First-principles data

With PBEsol, we obtain for FeCu4S4 (space group I-42m, tetragonal) (uniaxially strained by +2% along [001]) a lowest optical phonon at the zone centre (negative if imaginary) of 85.67 cm⁻¹.
Calculations on SrS4 (strontium tetrasulfide) (space group C2/c, monoclinic) with PBEsol yield a density of 3.350 g/cm³, a mean distance to the nearest neighbour of 2.214 Å, a lattice constant a of 6.055 Å, a lattice constant b of 9.396 Å, a lattice constant c of 7.523 Å and a β of the conventional cell of 90.29 °.
Calculations on SrAuSn3 (space group I4mm) with SOGGA yield a volume of 26.8 Å³/atom.
With DSH+SOC, we obtain for Cd2HgZnS4 (space group R3m) a calculated band gap of 1.95 eV.